Computed values

With GGA-PBEsol, we obtain for NaZr<sub>2</sub>CS<sub>2</sub> (P-3m1) a resistivity of a square wire of width 8 nm at 300 K of 33.1 uOhm cm.
Calculations on Li<sub>4</sub>Mg<sub>2</sub>AlSi (P-4m2) with GGA-PBEsol yield a resistivity of a square wire of width 8 nm at 300 K of 26.6 uOhm cm and a weight resistivity due to phonon scattering (T = 300 K) of 21.0 μΩ cm g/cm³.
With GGA-PBEsol, we obtain for PdTe (R-3m) a resistivity of a square wire of width 8 nm at 300 K of 26.9 uOhm cm.
With GGA-PBEsol, we obtain for LuMgNiIn4 (P4/mmm) a resistivity of a square wire of width 8 nm at 300 K of 22.8 uOhm cm.
With GGA-PBEsol, we obtain for LuSi (Cmcm) a resistivity of a square wire of width 8 nm at 300 K of 14.1 uOhm cm.
With GGA-PBEsol, we obtain for AcOsN2 (P4/mmm) a resistivity of a square wire of width 8 nm at 300 K of 10.4 uOhm cm.
With GGA-PBEsol, we obtain for CrB-type NbB a resistivity of a square wire of width 8 nm at 300 K of 23.0 uOhm cm.
Calculations on RbKCu4Si2 (R-3m) with GGA-PBEsol yield a resistivity of a square wire of width 8 nm at 300 K of 19.5 uOhm cm.